formula; space group; case; theory; remark; result
adsorbed [Rh(acac)3] on the (100) surface of rhodium; -; acac: acetylacetonate; detailed balance with unit sticking on optB88-vdW//rev-vdW-DF2; the same calculation in rev-vdW-DF2 missed its lab check on binding energies; "log10 of the desorption rate constant in s⁻¹ at 200 °C -9.9; log10 of the desorption rate constant in s⁻¹ at 300 °C -4.3; log10 of the desorption rate constant in s⁻¹ at 400 °C -0.5"
Mg_1 on Hf(0001); -; -; transition-state theory on RPBE with PBEsol's prefactor; "the same calculation in r2SCAN+rVV10 missed its lab check on barriers; the slab's magnetism may be an artefact; only a scale, as the barrier is under 3 kT"; "rate constant k_hop(100 °C) per path, easiest direction 1.5e+11 s⁻¹; rate constant k_hop(250 °C) per path, easiest direction 3.5e+11 s⁻¹; rate constant k_hop(400 °C) per path, easiest direction 5.6e+11 s⁻¹"
breaking of the Si-O bond in a cluster model of SiO2, Si(OH)3-OSi(OH)3, on reaction with H3PO4 in the aqueous phase; -; 4 added explicit waters, c(etchant) = 1 mol/L, along the associative path; ωB97M-V/C-PCM//B3LYP-D4; "this method missed its lab check; the change with temperature is unreliable"; "common logarithm of the transition-state theory (TST) rate per bond per second in 1 molar etchant at 80 °C -0.4; common logarithm of the transition-state theory (TST) rate per bond per second in 1 molar etchant at 160 °C -0.2"
GaN(10-10) with one F atop each top-layer Ga and one H atop each top-layer N, after 1.0 HF/nm² uptake; -; cell area 0.99 nm²; HSE06//r2SCAN+rVV10; -; vacuum level shift relative to the unmodified surface, referenced to the electrostatic potential deep in the slab 0.07 eV
the gas-phase protolysis Hf(OH)3F + H2O → Hf(OH)4 + HF; -; -; transition-state theory with Eckart tunneling on ωB97M-V//ωB97X-D3(BJ); this method missed its lab check on rates; "base-10 logarithm of the high-pressure-limit probability of reaction per collision at 100 °C -7.4; base-10 logarithm of the high-pressure-limit probability of reaction per collision at 200 °C -6.0; base-10 logarithm of the high-pressure-limit probability of reaction per collision at 300 °C -5.4; base-10 logarithm of the high-pressure-limit probability of reaction per collision at 400 °C -5.1"
interstitial C near the SiO2/4H-SiC interfaces on both polar faces (model 3); -; interface 2 of a-SiO2 with the carbon face, (000-1), of 4H-SiC, depth 0.6 Å in the SiO2, 1 C + 1 O bonds in the +2 charge state, 1 C + 1 H + 1 O + 1 Si bonds in the -2 charge state; HSE06 hybrid DFT; "one site in one model; the defect moves or rebonds away from this site"; "net spin moment, q = -2 0.00 μB; length of the shortest bond formed by the C atom, with H, charge state -2 1.094 angstrom; IAO partial charge on C (charge state -2) -0.20 e"
4H-SiC; P63mc; B on C's site next to B on Si's site, 4H polytype, charge 0, on the C site with 4 Si at 1.89 Å and the Si site with 4 C at 1.89 to 1.90 Å, atom: B with 3 C at 1.64 to 1.65 Å, part of the defect; r2SCAN meta-GGA; -; ground-state q_Bader(B) 1.75 e
organosilicate glass (SiCOH) with one methyl group to each Si (modelled as Si22C22O33H66); -; reaction Si-CH3 + H2S → Si-SH + CH4 of one molecule with one Si-CH3 bond, at one 1.85 Å bond picked for a low product, with the attacked Si bonded to 2 O and 2 C, and the leaving C to 3 H and 1 Si at angles of 111°, 111° and 112° to the bond, with the molecule beside it, before it reacts; r2SCAN+rVV10; the glass is a bond-switching model; "partial charge of the attacked silicon from Bader analysis 3.04 e; atoms-in-molecules (AIM) net charge of the leaving carbon -0.75 e; Bader charge on the S atom of the molecule 0.00 e; Bader charge on the transferred H atom 0.00 e"
product complex for the gas-phase abstraction reaction Ti(CH3)Cl3 + NH2 → Ti(CH2)Cl3 + NH3; -; spin multiplicity 2; ωB97M-V//ωB97X-D3(BJ); not checked against measurements; relative enthalpy ΔH at 298 K (isolated reactants taken as zero) -94.7 kJ mol⁻¹
the reactant complex of the gas-phase oxidative addition Rh(C2H4)Cp + H2S → RhH(C2H4)Cp(SH); -; singlet; r2SCAN-D4//ωB97X-D3(BJ); not checked against measurements; relative enthalpy ΔH at 298 K (isolated reactants taken as zero) -120.4 kJ mol⁻¹
Al/Ru-terminated RuAl(110) with adsorbed NO; -; -; optB88-vdW//rev-vdW-DF2; the same calculation in rev-vdW-DF2 missed its lab check on binding energies; "adsorption free energy in the harmonic approximation at 200 °C and 10 Pa -1.59 eV; adsorption free energy in the harmonic approximation at 300 °C and 10 Pa -1.35 eV; adsorption free energy in the harmonic approximation at 400 °C and 10 Pa -1.12 eV"
tetragonal perovskite lead titanate; -; interstitial palladium (Pd_i); r2SCAN with HSE06 band edges; "a lower state may be missing; a charge may not be stable; such peaks were too low in GaN"; photoluminescence peak energy for radiative recombination of a valence-band hole with the defect in charge state +1 1.00 eV
dissociation of adsorbed SiH3N(CH3)2 into adsorbed N(CH3)2 and SiH3 on the Si-terminated (111) surface of C54 TiSi2 carrying 17.6 Ti atoms per nm²; -; A = 1.36 nm²; rev-vdW-DF2; the program warned about an electronic state; "breaking N-Si bond distance at the TS 2.33 angstrom; abs(ν_imag) at the TS, rigid slab 100 cm-1; net adsorbate charge at the transition state from Bader analysis -1.50 e; ZPE correction to Ea,fwd -0.03 eV"
pristine MgO(100); -; ordered monolayer of the carboxylic acid C7H6O2 (R-COOH → RCOO* + H*, R = phenyl, H* on a surface anion), 3.79 molecules/nm², 2 per cell; r2SCAN+rVV10 on rev-vdW-DF2 geometries; "this kind of calculation missed its lab check; such changes were mostly too negative"; ΔWF upon coating (vacuum-level offset, band bending not included) 0.39 eV
(101) surface of α-cristobalite SiO2 with 4.9 Q³ silanols/nm²; -; band of the O-H stretch of weakly hydrogen-bonded OH bonded to Si (one mode per cell) at the reacting site before the step O-HfBr3* + H2S → O-HfBr2(SH)* + HBr (earlier: HfBr4 binds at O-H and loses Br as HBr), simulation cell of 1.6 nm²; rev-vdW-DF2; -; mean bond length ⟨r⟩ of the stretching bonds 0.981 angstrom
Nb5B6; Cmmm; (011) top surface, current in that plane and perpendicular to [100], single crystal with fully diffuse surfaces, with the a axis shorter than b; r2SCAN + a Boltzmann size-effect model; "not checked against measurements; its bulk resistivity comes from a calculation that missed its lab check"; "square-wire resistivity at 295 K and 5 nm linewidth 33.5 uOhm cm; square-wire resistivity at 295 K and 10 nm linewidth 22.8 uOhm cm; square-wire resistivity at 295 K and 20 nm linewidth 17.3 uOhm cm"
tantalum nitride; #187; interstitial argon (Ar_i), lowest-energy site, Ar kicks out N and occupies its site, Ar coordinated by 6 Ta and 4 N, host N displaced off-lattice; r2SCAN meta-GGA; rough, from a coarse k-mesh; defect relaxation volume 21.5 Å3
sapphire (alumina); -; magnesium–zirconium complex (Mg_Al–Zr_Al), charge +1, spin 1/2, about C1 symmetry, nucleus: Zr with 6 O at 1.98 to 2.18 Å, part of the defect, 4.33 Å from the atom with the most spin; DD-PBE0 on HSE06 geometries; the isotropic part lacks core polarization; ⁹¹Zr anisotropic hyperfine coupling constant b (A∥ = a + 2b) -0.25 MHz
the aqueous oxidation of the Si-Si bond of Si(OH)3-SiH2F (a cluster model of silicon) by H2O2; -; 3 further explicit waters, etchant at 1 mol/L, multistep oxidation; r2SCAN-D4/SMD//B3LYP-D4; this method missed its lab check; "Gibbs energy change ΔG for forming the prereaction complex from the separated reactants at 25 °C 7.7 kJ mol⁻¹; relative Gibbs energy of the intermediate (bond unbroken, 25 °C, separated reactants = 0) 28.4 kJ mol⁻¹; Gibbs energy of the second transition state relative to the separated reactants (2 Si-O bonds form, Si-Si breaks, O-O breaks and H transfer, 25 °C) 29.7 kJ/mol; ΔG(separated reactants → product complex) at 25 °C -566.4 kJ mol⁻¹"
gaseous CCl2Br; -; name: bromodichloromethyl radical; binary-encounter-Bethe (BEB) theory on G0W0 levels//ωB97X-D3(BJ); not checked against measurements; "Maxwellian EII rate coefficient at kT_e = 2 eV 3.4e-16 m³/s; Maxwellian EII rate coefficient at kT_e = 3 eV 2.8e-15 m³/s; Maxwellian EII rate coefficient at kT_e = 5 eV 1.8e-14 m³/s; Maxwellian EII rate coefficient at kT_e = 10 eV 9.3e-14 m³/s"
hexagonal lanthanum oxide; #164; nitrogen incorporated on the oxygen sublattice (N_O), total magnetic moment 1 μB for q = +2 and 0 μB for q = +1; HISS; "one charge is never the lowest (negative U); the host also self-traps holes; such barriers missed their lab check, and real ones can be far lower"; "classical activation energy for hole capture at charge +1, from the CC diagram 0.35 eV; non-radiative hole-capture barrier by Marcus theory, starting from charge state +1 0.33 eV"
a-In-Zn-O (cation ratio In:Zn = 2:1); -; Zn atom (bonded to 5 O at 2.00 to 2.24 Å), quenched, defect-free, sample ID 4; LAK on r2SCAN geometries; "such values missed their lab check; a learned potential made the glass"; ⁶⁷Zn quadrupolar coupling constant C_Q 18.6 MHz
Cu at the Σ9 symmetric tilt boundary with GB plane (114) and tilt axis [1-10] in bcc W; -; W substitutional site, 1.3 Å off the boundary plane, 1 solute/0.85 nm²; r2SCAN meta-GGA; this method missed its lab check; segregation energy relative to a substitutional site in bulk W (negative = favorable segregation) -0.80 eV
the reaction Ni(dmap)2* → Ni(CH3N(CH3)CH2C(CH3)O)(dmap)* + H* on Al-terminated Ni2Al3(10-11); -; dmap: 1-dimethylamino-2-propoxide; harmonic transition-state theory on rev-vdW-DF2; this method missed its lab check on barriers; "log10 of the forward rate constant in s⁻¹ at 200 °C 0.5; log10 of the forward rate constant in s⁻¹ at 300 °C 2.9; log10 of the forward rate constant in s⁻¹ at 400 °C 4.5; log10 of the reaction probability per gas-surface collision at 300 °C 0.0"
bare Ir(111); -; ordered monolayer of the carboxylic acid C3H6O2 (R-COOH → RCOO* + ½ H2, R = ethyl), 3.93 molecules per nm², 1 per cell; BEEF-vdW on rev-vdW-DF2 geometries; "not checked against measurements; a thicker slab probably binds a little more strongly"; energy change per molecule on reaction of the gas with the uncoated surface (negative if energy is released) -0.57 eV
a-In-Zn-O (cation ratio In:Zn = 1:2); -; "In atom (bonded to 5 O and 1 H; to 5 O without the defect; 1.92 Å from the defect) at interstitial H (charge -1; as H on metal; nearest metals Zn at 1.9 Å, In at 1.9 Å, Zn at 1.9 Å, Zn at 3.2 Å and Zn at 3.2 Å)"; r2SCAN meta-GGA; "not checked against measurements; a learned potential made the glass; usually not the lowest form at this charge; includes a lasting rearrangement of the glass; without the cell's charged background, about 0.2 eV higher per unit of positive charge; with the core hole its sign may differ"; "initial-state In 1s binding energy relative to the average for indium in the defect-free film 0.17 eV; initial-state ΔBE(In 1s) vs. the same atom without the defect 0.12 eV"
amorphous In-Ga oxide (In:Ga = 3:1); -; "O atom (of a hydroxyl; neighbours Ga at 1.91 Å (which has 4 O), In at 2.23 Å (6 O); H at 0.995 Å; 1.0 Å from the defect) at interstitial H (charge -1; as a hydroxyl; nearest metals Ga at 2.3 Å, In at 2.7 Å, In at 2.8 Å, In at 2.9 Å and In at 3.1 Å)"; HSE06 ΔSCF on r2SCAN geometries; "a learned potential made the glass; metals trap two of the electrons, and in HSE06 such forms are almost never as stable as charge +1; includes a lasting rearrangement of the glass; without the cell's charged background, about 0.2 eV higher per unit of positive charge"; O 1s binding energy relative to the average for oxygen in the defect-free film 0.59 eV
monoclinic hafnium oxide; -; aluminum–indium complex (Al_Hf–In_Hf), charge -1, spin 1/2, about C1 symmetry, nucleus: O with 1 Al at 1.87 Å and 1 Hf at 2.13 Å, with the most spin; r2SCAN on HSE06 geometries; "this charge is never the stable one; in a test radical the isotropic part was over 25% off the all-electron value"; "¹⁷O Fermi contact term -85.1 MHz; anisotropic part b of the ¹⁷O hyperfine interaction (A∥ = a_iso + 2b) -88.9 MHz"
ordered Hf0.5Zr0.5O2; #7; rhodium incorporated on the hafnium sublattice (Rh_Hf), polar orthorhombic phase, Hf and Zr in alternate (001) planes, charge 0, spin 1/2, about C1 symmetry, nucleus: Zr with 7 O at 2.06 to 2.29 Å, 3.62 Å from the atom with the most spin; DD-PBE0 on HSE06 geometries; not checked against measurements; e²qQ/h (⁹¹Zr) 16.3 MHz
amorphous In-Ga-Zn oxide (In:Ga:Zn = 2:3:1); -; "O atom (bonded to 1 In, 1 Ga and 1 Zn; 3.05 Å from the defect) at an O vacancy holding one H (charge -1; as H on metal; the missing O was bonded to 1 In, 2 Ga and 1 Zn; nearest metals In at 1.6 Å, Ga at 2.0 Å, Ga at 2.1 Å, Zn at 2.7 Å and Ga at 3.5 Å)"; r2SCAN meta-GGA; "such values missed their lab check; a learned potential made the glass; it may ionize in a larger cell; metals trap two of the electrons, and in HSE06 such forms are almost never as stable as charge +1"; "¹⁷O QCC (C_Q) 4.61 MHz; asymmetry parameter of the nuclear quadrupole interaction 0.10"
C(100)-(2×1):H diamond with one H per dimer C; -; etch step (*C)2(*CH)CH + HF(g) → (*C)(*CH)CHF + *CH (HF breaking the C-C back bond), in-plane cell area of 1.01 nm²; r2SCAN+rVV10; its k-points omit Γ, so the gap may be too wide; "highest occupied level of the slab relative to the vacuum level before reaction -4.66 eV; slab conduction band minimum (CBM) including surface states, relative to vacuum, before reaction -0.30 eV"
clean Ag(111) surface after uptake of 13.9 S atoms/nm²; -; cell area 0.86 nm²; r2SCAN+rVV10; "a rebuilt layer, which a real surface needn't reach; from a provisional projection"; "ICOHP prior to modification, averaged over the intact Ag–Ag back bonds of a lifted surface Ag that ends up bound to 2 added S -0.60 eV; bond-averaged ICOHP of the back bonds to Ag left intact by the modification (modified surface, outwardly displaced surface Ag bound to 2 added S) -0.42 eV"